Calculations on La2O2Se (lanthanum oxyselenide) (space group P-3m1) (at a pressure of 0.5 GPa) with DFT (PBEsol) yield a lowest q = 0 optical phonon frequency ν_opt (minus sign if imaginary) of 105.3 cm^-1, a lattice thermal conductivity (κ_xx + κ_yy + κ_zz)/3 at 300 K of 11.31 W/(m·K), a lattice contribution to the thermal conductivity normal to the c axis at 300 K of 11.98 W/(m·K), a κ_L,c(300 K) of 9.954 W/(m·K) and a lattice thermal conductivity (κ_xx + κ_yy + κ_zz)/3 at 300 K with one isotope per element of 11.55 W/(m·K).

Calculations on MoWAl (space group Fmm2) with DFT (PBEsol) yield a volume per atom of 15.3 Å^3/atom.

Calculations on BeSeO4 (beryllium selenate) (space group I-4) with r2SCAN meta-GGA (remark: without LO-TO splitting) yield an ω_max(Γ) of 899 cm^-1.

Calculations on InSn2Te3 (space group C2/m) with DFT (PBEsol) yield a volume per atom of 30.4 Å^3/atom.

With DFT (PBEsol), we obtain for TiAl3-type Pd3In (+1% biaxial strain parallel to (110)) (remark: without LO-TO splitting) an ω_max(Γ) of 202 cm^-1.

Calculations on Mo2RhC (space group P63/mmc) with r2SCAN+SOC yield an average DOS within approximately ±0.2 eV of the Fermi level of 0.705 states/eV per atom.

Calculations on Ti3CN2 (space group Cm) with DFT (PBEsol) yield an average DOS within approximately ±0.2 eV of the Fermi level of 0.813 states/eV per atom, a G_H of 118.1 GPa, a VRH-averaged elastic modulus E of 307.4 GPa, an isotropically averaged Drude plasma energy of 3.147 eV, a direction-averaged ρλ of 11.57 10⁻¹⁶ Ω m² and a ν_H of 0.301.

With optPBE-vdW, we obtain for Ti3Cu2 (space group I4/mmm) (at a pressure of 4 GPa) an average DOS within approximately ±0.2 eV of the Fermi level of 1.064 states/eV per atom.

Calculations on Ag2CdGeS2Te2 (space group Fmm2) with HSE06 hybrid DFT yield a computed smallest direct gap of 0.662 eV.

With GW (G0W0@HSE06), we obtain for Ga2AlP2Sb (space group Cm) a computed smallest direct gap of 1.733 eV.

Calculations on PdAg3Zn4 (space group P4/mmm) with DFT (PBEsol) yield a computed band gap E_g of 0.00 eV.

Calculations on Mg2CdZn3Se6 (space group P3m1) with TASK yield a computed band gap E_g of 2.90 eV.

With DFT (PBEsol), we obtain for Ta2MoCo (space group P4/mmm) a formation energy from the elements of -0.15 eV per atom.

Calculations on HfSn3O8 (space group P-4m2) (-1% uniaxial strain along [001]) with SevenNet-l3i5+D3(BJ) (machine-learned potential) yield an energy relative to the unstrained structure of 0.530 meV atom⁻¹ and an axial stress under uniaxial loading (tensile positive) of -1.212 GPa.

Calculations on Be4S3O (space group P-43m) with r2SCAN+D4 yield a static ε_r of 8.4.

With r2SCAN meta-GGA, we obtain for BaCdO2 (space group Pnma) a formation energy from the elements of -2.05 eV per atom.

Calculations on In2NAs (space group P3m1) (-1.5% biaxial strain parallel to (10-10)) with r2SCAN meta-GGA yield a unit cell dimension c of 6.464 Å, a crystallographic density D_x of 6.246 g cm⁻³, an average nearest-neighbor distance ⟨d_NN⟩ of 2.282 Å, a smallest first-neighbour distance of indium of 2.156 Å, a longest In bond length in the first coordination shell of 2.333 Å and a strain perpendicular to the (10-10) plane of 1.580 %.

Calculations on A15 vanadium-gallium (constrained to the V3Al lattice) with r2SCAN meta-GGA (remark: doubtful) yield a net magnetic moment μ of 0.41 μ_B/atom.

With DFT (PBEsol), we obtain for SrGa2H2 (space group P-3m1) an average DOS within approximately ±0.2 eV of the Fermi level of 0.048 states/eV per atom, a G_H of 47.09 GPa, a VRH-averaged elastic modulus E of 107.9 GPa, an elastic stiffness constant C11 of 142.1 GPa, an elastic stiffness constant C12 of 27.71 GPa and an elastic stiffness constant C13 of 19.33 GPa.

Calculations on ScPt2Ag (space group I4/mmm) (constrained to the ScPt2Zn lattice) with HSE06 hybrid DFT yield an average DOS within approximately ±0.2 eV of the Fermi level of 0.239 states/eV per atom and a ⟨v_F⟩ of 8.002 10⁵ m/s.

With r2SCAN meta-GGA, we obtain for LiAu5Al (space group P4/mmm) a volume per atom of 17.3 Å^3/atom.

Calculations on CsTl2I3 (space group P-3m1) with DFT-LDA yield a m_h* (harmonic average over directions) of 0.742 m_0, a G_H of 7.92 GPa, a VRH-averaged elastic modulus E of 21.33 GPa, an elastic stiffness constant C11 of 34.14 GPa and an elastic stiffness constant C12 of 13.17 GPa.

With DFT (PBEsol), we obtain for PbMg4SeTe4 (space group I4/mmm) (at 2 GPa) (remark: doubtful) an average high-frequency dielectric constant of 12.00 and a directionally averaged long-wavelength refractive index of 3.464.

With HSE06 hybrid DFT, we obtain for SrMg6Al2 (space group P4/mmm) a volume per atom of 24.4 Å^3/atom.